Simulation summary

Crystal & Symmetry & Method & Calculated bandgap energy [eV] \\
\hline
Zr$_{3}$N$_{3}$SF & R-3m & r2SCAN+rVV10 & 1.25 \\